the gas-phase dissociative electron attachment e⁻ + SnH2(CO) → SnH(CO) + H⁻ | CCSD(T)//ωB97X-D3(BJ) (remark: not checked against measurements) | E$_{th}$ (thermochemical, 0 K) 1.87 eV
amorphous Si$_{3}$N$_{4}$ with 4.3 NH$_{2}$ and 4.3 NH per 100 Å² of surface, reaction [C6H4N3]* + Hf(NMe2)4 → NMe2* + [C6H4N3]Hf(NMe2)3 (Hf(NMe2)4 = tetrakis(dimethylamido)hafnium) at a full inhibitor layer of benzotriazole (bound by benzotriazole + NH2* → C6H4N3* + NH3; 3.4 per nm²), supercell area of 1.16 nm² | r²SCAN+rVV10 (remark: not checked against measurements; from a constrained structure, not a true saddle; its edge-sharing tetrahedra may be unusually reactive; one patch of a glass that a learned potential made; the slab has a lower form) | energy of the transition state with respect to the separated reactants 2.46 eV | activation barrier relative to the adsorbed state 3.20 eV
solid Ga2(NHtBu)2Cl4, molecular crystal, space group P21/c, Z = 2 in the primitive cell | rev-vdW-DF2 (remark: this method missed its lab check on differences between like compounds; melting and decomposition are ignored; this method overstates metal-organics' vapor pressures, on average over tenfold; a very soft mode may overstate the entropy and pressure; this functional's sublimation energies depend on the pseudopotentials) | vapour pressure at 25 °C expressed as log₁₀(p/Pa) -4.0 | vapour pressure at 100 °C expressed as log₁₀(p/Pa) 0.2 | vapour pressure at 150 °C expressed as log₁₀(p/Pa) 2.1 | vapour pressure at 200 °C expressed as log₁₀(p/Pa) 3.7 | T$_{subl}$ at p$_{sat}$ = 1 Torr 423 K
argutite (GeO$_{2}$), germanium-site vacancy (V$_\text{Ge}$), charge -3, spin 1/2, about C1 symmetry, nucleus: Ge with 6 O at 1.74 to 1.97 Å, 1.91 Å from the atom with the most spin | PBEsol on HSE06 geometries | ⁷³Ge NQCC (eQV_zz/h) 29.2 MHz | ∫(ρ↑ − ρ↓) dV over the atom's Voronoi cell -0.006 electrons
model 2 of the a-SiO$_{2}$/a-InGaZnO$_{4}$ interface with a nearby oxygen vacancy, 1.3 Å into the amorphous InGaZnO4 from interface 2, total charge +2, reaction: H in the O vacancy + H on a nearby anion → the vacancy + H2 | HISS + transition-state theory with a kT/h prefactor (remark: one path at one site in one model; not checked against measurements) | log10 of the ZPE-corrected reverse rate constant in s⁻¹ at 125 °C 10.3 | log10 of the ZPE-corrected reverse rate constant in s⁻¹ at 400 °C 11.6
atomic Br adsorbed on hydroxylated α-Al2O3(0001), with 15.3 bridging OH per nm², surface coverage 0.73 /nm² | rev-vdW-DF2//r²SCAN+rVV10 (remark: not checked against measurements) | adsorption energy (negative if bound) -1.02 eV | adsorption energy referenced to half a gas-phase Br$_{2}$ molecule 0.22 eV
gas-phase reaction Ir(EtCp)(cod) + NH3 → Ir(NH2)(cod) + EtCpH, cod: 1,5-cyclooctadiene | transition-state theory on CCSD(T)//ωB97M-V (remark: not checked against measurements; the saddle lies below the separated products; a species has a lower, rearranged form; the barrier from the reactants' complex may be much higher) | log10(k$_{obs}$/s⁻¹) under pseudo-first-order conditions, 100 Pa co-reactant, 200 °C -16.0 | log10(k$_{obs}$/s⁻¹) under pseudo-first-order conditions, 100 Pa co-reactant, 300 °C -11.5 | log10(k$_{obs}$/s⁻¹) under pseudo-first-order conditions, 100 Pa co-reactant, 400 °C -9.3
amorphous In-Ga-Zn oxide (In:Ga:Zn = 2:1:2), O atom (bonded to 2 In and 2 Ga at 1.88 to 2.56 Å), defect-free, quenched sample 1 | LAK on r²SCAN geometries (remark: such values missed their lab check; a learned potential made the glass) | C_Q(¹⁷O) 3.87 MHz